Computed values

Within r²SCAN+rVV10//rev-vdW-DF2, the sublimation Cu2(C10H21N2)2(s) → Cu2(C10H21N2)2(g) (C10H21N2 has SMILES CCC(C)N=C(C)[N-]C(C)CC) (molecular crystal, space group C2/c, 2 formula units per primitive cell, an ordered model of a disordered crystal) (remark: the same calculation in rev-vdW-DF2 missed its lab check on differences between like compounds; the crystal's structure is less sure, from a coarse mesh) is found to have a static energy of sublimation ΔE_sub, phonons and molecular vibrations excluded of 142.8 kJ mol⁻¹ and a ΔH_subl at T = 298 K of 142.2 kJ mol⁻¹.

Pb-for-W substitution in a freestanding 2H-phase WS₂ monolayer was studied in HSE06 (remark: such values missed their lab check), where its E(−/2−) - E_VBM equals 2.18 eV, its E_CBM - E(−/2−) equals 0.19 eV and its (-1/-2) charge transition level relative to the vacuum level equals -3.94 eV.

Within r²SCAN-D4//rev-vdW-DF2, solid W(C11H14)(CO)3 (C11H14 has SMILES CC1Cc2ccccc2C1C) (molecular crystal, space group P212121, 4 formula units per primitive cell, hypothetical packing copied from the Cr analogue) (remark: the same calculation in rev-vdW-DF2 missed its lab check on differences between like compounds) is found to have a static energy of sublimation ΔE_sub, phonons and molecular vibrations excluded of 115.6 kJ mol⁻¹, an enthalpy of sublimation at 298 K, estimated as the static sublimation energy minus 2RT of 110.6 kJ mol⁻¹ and a dispersion component (D4) of the static energy of sublimation of 59.5 kJ mol⁻¹.

Iron incorporated on the hafnium sublattice (Fe_Hf) in HfZrO₄ (HZO) [Pc] (polar orthorhombic phase, Hf and Zr in alternate (001) planes, charge -1, spin 5/2, about C1 symmetry, nucleus: Zr with 7 O at 2.02 to 2.29 Å, 3.59 Å from the atom with the most spin) was studied in r²SCAN on HSE06 geometries (remark: hardly checked against measurements for such a metal; the isotropic part is numerically unsure by about 3 MHz; the isotropic part lacks core polarization; in a test radical the isotropic part was over 25% off the all-electron value), where its a_iso(⁹¹Zr) equals -1.50 MHz.